Mg2AuAg [Fm-3m] was studied in HSEsol+SOC, where its calculated energy gap equals 0.00 eV.